crystal, symmetry, system, functional, remark, result
amorphous InGaZnO4 with 6.9 OH per nm², -, "reaction O-SnBr3* + H2O → O-SnBr2(OH)* + HBr (co-reactant's ligand exchange; following O-H* + SnBr4 → O-SnBr3* + HBr; the grafted Sn is bonded to two O of the surface), 1.16 nm² cell", r2SCAN+rVV10, one patch of a glass that a learned potential made, "change in zero-point energy on adsorption, before reaction 0.12 eV; ΔZPE of reaction (separated reactants → separated products) -0.07 eV"
"dehydrated amorphous SiO₂ with strained, exposed Si sites and 1.4 free OH/nm²", -, "O atom (bonded to 2 H, and to Si of the surface; donating an H bond to O) of intact adsorbed H2O, coverage 0.69 per nm²", r2SCAN on r2SCAN+rVV10 geometries, "one small patch, and a learned potential made the glass; the surface is metastable, as it has a lower form; at best metastable, as a reacted form is lower", "Q_Bader of O (ground state) -1.44 e; final-state partial charge on O from Bader analysis, including the charge of the core hole -0.90 e; Bader electrons gained by the adsorbate upon core-hole creation (overestimates the charge transfer) 0.21"
CH₃CCHC(CH₃)O adsorbed on NiAl(110) exposing both Al and Ni atoms, -, -, rev-vdW-DF2, this method missed its lab check, formation energy w.r.t. CH₄(g) + H₂O(g) + H₂(g) 4.67 eV
gas-phase dissociation CuCp(N2) → CuCp + N2, -, -, ωB97M-V//ωB97X-D3(BJ), not checked against measurements, D_0 0.93 eV
elemental silicon (Si), No. 227, "in compression along [111], other stresses relaxed", PBEsol, -, true compressive stress at 0.8% compression 1.41 GPa; true compressive stress at 2% compression 3.55 GPa; true compressive stress at 4% compression 7.12 GPa; true compressive stress at 6% compression 10.5 GPa; true compressive stress at 8% compression 13.5 GPa; true compressive stress at 10% compression 16.2 GPa
amorphous indium gallium zinc oxide with an atomic ratio of In:Ga:Zn = 2:1:1, -, "O atom (bonded to 3 In and 1 Zn; 3.26 Å from the defect) at an O vacancy holding one H (charge +1; as H on metal; the missing O was bonded to 3 In and 1 Zn; nearest metals Zn at 1.9 Å, In at 2.2 Å, In at 2.4 Å, In at 2.6 Å and In at 3.5 Å)", r²SCAN, such values missed their lab check; a learned potential made the glass, ¹⁷O quadrupole coupling constant (C_Q) -3.20 MHz; quadrupole asymmetry parameter η 0.80
bilayer of a-Al₂O₃ on top of a-InGaZnO₄, -, "O vacancy with added Cl (charge +1; 5.2 Å into the amorphous Al2O3 from the interface; nearest its centre are Cl at 0.0 Å, Al at 2.3 Å and Al at 2.3 Å) in a stack", PBEsol on HSE06 geometries, atoms' shifts narrowly missed their lab check; one small model of the interface, "initial-state O 1s core-electron binding energy shift (ΔCEBE) induced by the defect on one atom lying 2.9 Å from its centre, the lower in value of 2 classes at that radius 0.34 eV; defect-induced ΔEB(O 1s) (initial state, one atom 2.9 Å from the defect center, higher of 2 distinct values there) 0.79 eV; initial-state contribution to the defect-induced Al 2p binding-energy shift of an atom 2.9 Å from the defect's center 0.55 eV; initial-state O 1s core-electron binding energy shift (ΔCEBE) induced by the defect on one atom lying 3.0 Å from its centre, the lower in value of 2 classes at that radius 0.23 eV; defect-induced ΔEB(O 1s) (initial state, one atom 3.0 Å from the defect center, higher of 2 distinct values there) 0.66 eV; initial-state O 1s core-electron binding energy shift (ΔCEBE) induced by the defect on one atom lying 3.2 Å from its centre, the lower in value of 2 classes at that radius 0.10 eV"
ruthenium monosilicide (RuSi), No. 221, "(111) surface plane, 16.8 Å slab, relaxed in the 1×1 cell, cut between atomic planes 0.84 Å apart, with Ru outermost on one side and Si on the other, on the side cut with Si outermost, for the Ru atom 2.48 Å below the outermost atom", r²SCAN, -, out-of-plane displacement Δz from the bulk site (positive outward) -0.04 angstrom; in-plane displacement from the bulk position 0.00 angstrom; QTAIM atomic charge -0.76 e; minimum Ru-Si distance 2.479 angstrom
"free-standing ZrO₂ slab (parent phase: polar orthorhombic Pca21, orientation: (111), cation layers: 5)", -, "polar axis c, with 1 × (O replaced by N on the positive face and H⁺ added on the negative face) per 46 Å² cell", r2SCAN+rVV10, not checked against measurements; sensitive to the arrangement of H, vacuum level difference between the polar faces (positive minus negative) 0.41 eV; IP − IP_bare (each from the bulk valence band edge and averaged over both faces) -0.80 eV
Al(CH3)2 adsorbed on Al-terminated Al3Ta(110), -, -, RPBE//rev-vdW-DF2, the same calculation in rev-vdW-DF2 missed its lab check, "E_f [reference phases: Al(s), CH₄(g), H₂(g)] 1.28 eV"
β-trisilicon tetranitride, -, "titanium interstitial, net spin 2 μB at charge 0 and 1 μB at charge -1, in a metastable form at charge 0", r²SCAN, "one charge is never the lowest (negative U); from an extrapolated curve; such barriers missed their lab check, and real ones can be far lower", "classical barrier to hole trapping by the defect in charge state -1, from configuration-coordinate curves 1.83 eV"
"reaction in which HF, acting with the H₃O⁺ cation, splits the Y–O bond of Y(OH)₂(H₂O)–OSi(OH)₃ (a cluster model of yttrium silicate) in water", -, "3 further explicit waters, etchant at 1 mol/L, its parts already together, a path on which the metal first binds the new group", PBE0-D3(BJ)/SMD//B3LYP-D4, "this method missed its lab check; the metal has fewer neighbors than in many solids, so may react far more easily than its film; the metal may hold too few waters; ωB97M-V's barriers on metals are below measured ones; forms with a further bridge, which can be much lower, were left out", Gibbs energy of activation at 25 °C taken as the largest increase from the reactants or any preceding minimum 39.7 kJ mol⁻¹; log10 of the pseudo-first-order Eyring rate constant per bond in s⁻¹ at 25 °C and 1 mol/L preassociated etchant 5.8
amorphous indium gallium zinc oxide with an atomic ratio of In:Ga:Zn = 3:1:1, -, "O atom (bonded to 1 In, 1 Ga and 2 Zn at 1.91 to 2.47 Å), defect-free, quenched sample 1", r²SCAN, such values missed their lab check; a learned potential made the glass, ¹⁷O quadrupole coupling constant (C_Q) -3.46 MHz; quadrupole asymmetry parameter η 0.12
gas-phase reaction ZrMe(OMe)3 → Zr(OMe)3 + Me, -, -, a collision-limit estimate on ωB97M-V//PBE0-D3(BJ), not checked against measurements, log10 of the upper-bound first-order rate constant (s⁻¹) in the high-pressure limit at 200 °C -14.5; log10 of the upper-bound first-order rate constant (s⁻¹) in the high-pressure limit at 300 °C -8.7; log10 of the upper-bound first-order rate constant (s⁻¹) in the high-pressure limit at 400 °C -4.6
the reaction COOH* → COH* + O* on Pt(111), -, -, RPBE//rev-vdW-DF2, not checked against measurements, "reaction energy relative to isolated adsorbed species, without coadsorbate interactions 0.80 eV"
the gas-phase reaction [MgI2]2 → 2 MgI2, -, -, a collision-limit estimate on ωB97M(2)//PBE0-D3(BJ), not checked against measurements, log10 of the upper-bound first-order rate constant (s⁻¹) in the high-pressure limit at 200 °C 1.7; log10 of the upper-bound first-order rate constant (s⁻¹) in the high-pressure limit at 300 °C 4.4; log10 of the upper-bound first-order rate constant (s⁻¹) in the high-pressure limit at 400 °C 6.3